First-principles data

optB88-vdW//rev-vdW-DF2 predicts that atomic N adsorbed on Ru(0001) precovered with 0.6 cymene per nm² (1.59 nm² cell, cymene: p-cymene) (remark: the same calculation in rev-vdW-DF2 missed its lab check on clean surfaces; the clean surface's cell may differ in width) has a ΔΔE_ads vs. clean surface (positive = weaker binding) of -0.06 eV.